First-principles data

formula  space group  system  functional  remark  result
ZrSnS<sub>4</sub> (zirconium tin sulfide)  -  two-dimensional structure, uniaxially strained in-plane by +2.4%, normal to a shortest lattice vector, remaining dimensions unchanged  DFT-PBEsol  -  CBM depth below vacuum 6.34 eV
Ca2AsBr  P-6m2  -  PET-OMat-S (machine-learned potential)  without LO-TO splitting  highest phonon wavenumber at q = 0 (without LO–TO splitting) 205 cm-1
Ga5Al3P4As4  R3m  -1% biaxial strain in the (10-10) plane  MACE-MPA-0 (machine-learned potential)  -  strain energy per atom 2.062 meV atom⁻¹; direction-averaged in-plane stress σ<sub>ip</sub> (positive for tension) -1.501 GPa
NiIn<sub>2</sub>TiO<sub>6</sub> (nickel indium titanium oxide)  P-6m2  -  DFT (LDA)  -  E<sub>form</sub> -2.10 eV/atom